DFT results

At the r2SCAN level, a (10-10) slab of NbAu2 (P6/mmm, #191) (16.0 Å thick film) shows a nearest-neighbor distance averaged over all atoms of 2.714 Å, a distance between the top and bottom atomic planes of the slab of 14.88 Å and a minimum distance between any two atoms of 2.685 Å.

At the r2SCAN level, a (100) slab of PdCu5 (Cmmm, #65) (3.7 Å thick film) shows a nearest-neighbor distance averaged over all atoms of 2.466 Å, a distance between the top and bottom atomic planes of the slab of 2.121 Å and a minimum distance between any two atoms of 2.435 Å.

According to HSE06, a (110) slab of zinc-blende indium phosphide (F-43m, #216) (14.5 Å thick film) has a nearest-neighbor distance averaged over all atoms of 2.536 Å, a distance between the top and bottom atomic planes of the slab of 12.95 Å and a minimum distance between any two atoms of 2.510 Å.

According to PBEsol, the (100) surface of LiGdO2 (Pnma) (11.3 Å film) has a nearest-neighbor distance averaged over all atoms of 1.966 Å, a distance between the top and bottom atomic planes of the slab of 10.07 Å and a minimum distance between any two atoms of 1.847 Å.

According to r2SCAN, a (010) slab of Ag2HgGeSe3Te (Cm, #8) (4.2 Å thick film) has a nearest-neighbor distance averaged over all atoms of 2.414 Å, a distance between the top and bottom atomic planes of the slab of 4.145 Å and a minimum distance between any two atoms of 2.259 Å.

According to r2SCAN, a (101) slab of AuCuIn4 (P4/mmm, #123) (11.1 Å thick film) has a nearest-neighbor distance averaged over all atoms of 2.750 Å, a distance between the top and bottom atomic planes of the slab of 9.351 Å and a minimum distance between any two atoms of 2.716 Å.

At the PBEsol level, a (001) slab of MnFe4 (Fmmm, #69) (9.9 Å thick film) shows a nearest-neighbor distance averaged over all atoms of 2.402 Å, a distance between the top and bottom atomic planes of the slab of 7.858 Å and a minimum distance between any two atoms of 2.402 Å.

At the PBEsol level, a (100) slab of LaAg5Zn7 (C2, #5) (13.7 Å thick film) shows a nearest-neighbor distance averaged over all atoms of 2.638 Å, a distance between the top and bottom atomic planes of the slab of 13.69 Å and a minimum distance between any two atoms of 2.543 Å.

At the HSE06 level, the (11-20) surface of Li3CuCl4 (R3m) (7.6 Å film) shows a nearest-neighbor distance averaged over all atoms of 2.286 Å, a distance between the top and bottom atomic planes of the slab of 5.989 Å and a minimum distance between any two atoms of 2.252 Å.

At the r2SCAN level, a (110) slab of Y4HfRh5 (P4/mmm, #123) (4.7 Å thick film) shows a nearest-neighbor distance averaged over all atoms of 2.712 Å, a distance between the top and bottom atomic planes of the slab of 2.568 Å and a minimum distance between any two atoms of 2.544 Å.

At the r2SCAN level, a (110) slab of Ca3ZrPd4 (P4/mmm, #123) (7.2 Å thick film) shows a nearest-neighbor distance averaged over all atoms of 2.853 Å, a distance between the top and bottom atomic planes of the slab of 5.196 Å and a minimum distance between any two atoms of 2.655 Å.

At the PBEsol level, a (100) film of KCuO2 (about 9 Å thick, with Rb for the outermost K) shows a nearest-neighbor distance averaged over all atoms of 2.017 Å, a thickness t measured between outermost atomic centres of 7.098 Å and a separation between a replacement atom and the closest atom in the rest of the thin film of 2.586 Å.

According to r2SCAN, a (100) slab of Ag2CuSnSe4 (I-4, #82) (14.7 Å thick film) has a nearest-neighbor distance averaged over all atoms of 2.465 Å, a distance between the top and bottom atomic planes of the slab of 15.24 Å and a minimum distance between any two atoms of 2.379 Å.

According to r2SCAN+D3(BJ), a free-standing 2D crystal of W2MoS6 (Cm, #8) (number of layers: 2) has a nearest-neighbor distance averaged over all atoms of 2.403 Å, a thickness t measured between outermost atomic centres of 9.315 Å and an avg. interlayer spacing of 6.199 Å.

At the r2SCAN level, a (100) slab of AgAl (C2/m, #12) (12.2 Å thick film) shows a nearest-neighbor distance averaged over all atoms of 2.740 Å, a distance between the top and bottom atomic planes of the slab of 10.25 Å and a minimum distance between any two atoms of 2.667 Å.

According to r2SCAN, a (11-20) slab of ordered Ga0.75Al0.25As (P3m1, #156) (10.0 Å thick film) has a nearest-neighbor distance averaged over all atoms of 2.431 Å, a distance between the top and bottom atomic planes of the slab of 8.398 Å and a minimum distance between any two atoms of 2.394 Å.

At the r2SCAN level, a (110) slab of ScAuZnIn (F-43m, #216) (9.4 Å thick film) shows a nearest-neighbor distance averaged over all atoms of 2.816 Å, a distance between the top and bottom atomic planes of the slab of 7.886 Å and a minimum distance between any two atoms of 2.785 Å.

At the r2SCAN level, a (0001) slab of MoPd2 (R-3m, #166) (20.2 Å thick film) shows a nearest-neighbor distance averaged over all atoms of 2.729 Å, a distance between the top and bottom atomic planes of the slab of 17.98 Å and a minimum distance between any two atoms of 2.713 Å.

At the HSE06+D3 level, a free-standing 2D crystal of AgGaP2S6 (C2, #5) (1L) shows a nearest-neighbor distance averaged over all atoms of 2.145 Å, a thickness t measured between outermost atomic centres of 3.271 Å and an a of 6.051 Å.

At the r2SCAN level, a (100) slab of NiBiO4 (I4_1md, #109) (10.0 Å thick film) shows a nearest-neighbor distance averaged over all atoms of 1.918 Å, a distance between the top and bottom atomic planes of the slab of 9.227 Å and a minimum distance between any two atoms of 1.834 Å.

According to r2SCAN, a (110) slab of Ta2AuAl (P4/mmm, #123) (6.0 Å thick film) has a nearest-neighbor distance averaged over all atoms of 2.801 Å, a distance between the top and bottom atomic planes of the slab of 4.104 Å and a minimum distance between any two atoms of 2.773 Å.

According to HSE06, a (010) slab of Cs2LiSb (Cmcm, #63) (21.8 Å thick film) has a nearest-neighbor distance averaged over all atoms of 3.223 Å, a distance between the top and bottom atomic planes of the slab of 21.15 Å and a minimum distance between any two atoms of 2.582 Å.

At the HSE06 level, the (10-10) surface of Ba2SrS3 (P-3m1) (11.4 Å film) shows a nearest-neighbor distance averaged over all atoms of 2.928 Å, a distance between the top and bottom atomic planes of the slab of 9.847 Å and a minimum distance between any two atoms of 2.797 Å.

According to HSE06, a (010) slab of ordered Cs0.4Li0.6I (C2/m, #12) (4.7 Å thick film) has a nearest-neighbor distance averaged over all atoms of 2.906 Å, a distance between the top and bottom atomic planes of the slab of 4.806 Å and a minimum distance between any two atoms of 2.662 Å.